Calculated properties

Ru(acac)(CO)* → Ru(CO)* + acac* on Ru(10-11), acac: acetylacetonate by r²SCAN+rVV10//rev-vdW-DF2 (remark: this method puts whole depositions too far uphill) → ΔE_r (each adsorbed species calculated separately) -0.13 eV
surface reaction HCOOH_ads → HCOO_ads + H_ads on Mo(110) with 7.1 × 10¹⁴ cm⁻² of preadsorbed F, 1.12 nm² cell by rev-vdW-DF2 (remark: not checked against measurements; the layer rearranges into a higher form than its reference, and a lower one may exist) → ΔE_r (each adsorbed species calculated separately) -0.82 eV